First-principles data

DFT (LDA) run on tetragonal (P42/nmc) HfO2 with La on 3.12% of the cation sites, Gd on 3.12% of the cation sites and compensating vacancies on 1.56% of the O sites, stress-free, one quasi-random Hf30LaGdO63 cell (remark: not checked against measurements; the tetragonal cell is distorted, and is tetragonal only on average) finished: ⟨ε∞⟩ = 5.15
DFT (LDA) run on ZrO2:Ta,N (P21/c monoclinic) with 3.12% cation-site Ta and 1.56% anion-site N, stress-free, one quasi-random Zr31TaO63N cell (remark: not checked against measurements) finished: ⟨ε∞⟩ = 5.39
DFT (LDA) run on polar orthorhombic (Pca21) ZrO2 with Se on 1.56% of the anion sites, stress-free, Zr32O63Se cell (remark: not checked against measurements) finished: ⟨ε∞⟩ = 5.68
DFT (LDA) run on Pca2₁ Hf0.5Zr0.5O2:N (6.25% anion-site substitution, 3.12% of O sites vacant for charge compensation), stress-free, one quasi-random Hf16Zr16O58N4 cell (remark: not checked against measurements; the polar phase is strongly distorted) finished: ⟨ε∞⟩ = 5.55
r²SCAN+rVV10 run on monoclinic (P21/c) ZrO2 where Gd and Ga occupy 3.12% and 3.12% of the cation sites and compensating vacancies occupy 1.56% of the O sites, stress-free, one quasi-random Zr30GdGaO63 cell (remark: not checked against measurements) finished: ⟨ε∞⟩ = 4.82
r²SCAN+rVV10 run on tetragonal (P42/nmc) ZrO2 with uncompensated vacancies on 1.56% of the O sites, clamped to the polar phase's (001) plane at +2% biaxial strain, in its own lowest orientation, Zr32O63 cell (remark: not checked against measurements; the tetragonal cell is distorted, and is tetragonal only on average) finished: ⟨ε∞⟩ = 4.99
r²SCAN+rVV10 run on monoclinic ZrO2, space group P21/c, with In on 6.25% and Ta on 6.25% of cation sites, stress-free, one quasi-random Zr28In2Ta2O64 cell (remark: not checked against measurements) finished: ⟨ε∞⟩ = 4.91
DFT-PBEsol run on tetragonal (P42/nmc) phase of HfO2 doped with Al on 6.25% of cation sites, with 1.56% of the O sites vacant for charge compensation, clamped to the polar phase's (111) plane at +1% biaxial strain, in its own lowest orientation, one quasi-random Hf30Al2O63 cell (remark: not checked against measurements; the tetragonal cell is distorted, and is tetragonal only on average) finished: ⟨ε∞⟩ = 5.01
DFT-r2SCAN run on tetragonal P42/nmc HfO2 with Lu and Ta substituting 6.25% and 6.25% of the cations, respectively, stress-free, one quasi-random Hf28Lu2Ta2O64 cell (remark: not checked against measurements; the tetragonal cell is distorted, and is tetragonal only on average) finished: ⟨ε∞⟩ = 4.73
DFT-HSE06 run on tetragonal (P42/nmc) ZrO2 with La on 6.25% of the cation sites and Mo on 3.12% of the cation sites, stress-free, one quasi-random Zr29La2MoO64 cell (remark: not checked against measurements) finished: ⟨ε∞⟩ = 4.73
r²SCAN+rVV10 run on monoclinic HfO2 of space group P21/c with a cation-site Ce fraction of 6.25%, dopants filling adjacent cation planes in sequence normal to the polar phase's b axis, stress-free, Hf30Ce2O64 cell (remark: not checked against measurements) finished: ⟨ε∞⟩ = 4.72
DFT-PBEsol run on monoclinic (P21/c) Hf0.5Zr0.5O2 where Gd and Sc occupy 6.25% and 6.25% of the cation sites and compensating vacancies occupy 3.12% of the O sites, stress-free, one quasi-random Hf14Zr14Gd2Sc2O62 cell (remark: not checked against measurements) finished: ⟨ε∞⟩ = 4.98